Calculated properties

According to DD-RSH-CAM, substitutional gold on the tungsten site in tetragonal WO3 [P4/ncc] (1 in every 8 substituted) has a total spin magnetic moment of the cell of 1 Bohr magnetons and a maximum site-projected spin moment of 0.885 Bohr magnetons.
According to PBEsol, a neutral Rb vacancy (site 3 of 3) in FrRb3Te2 [P-4m2] (24-atom cell) has a total spin magnetic moment of the cell of 0.967 Bohr magnetons and a maximum site-projected spin moment of 0.156 Bohr magnetons.
According to TASK, Li substituting for Mg (site 3 of 3) in Mg3ZnO4 [C2/m] (1 in 12) has a total spin magnetic moment of the cell of 0.997 Bohr magnetons and a maximum site-projected spin moment of 0.186 Bohr magnetons.
According to PBEsol, substitutional rhenium on the osmium site in OsLi4H6 [R-3c] (1 in every 4 substituted) has a total spin magnetic moment of the cell of 1 Bohr magnetons and a maximum site-projected spin moment of 0.376 Bohr magnetons.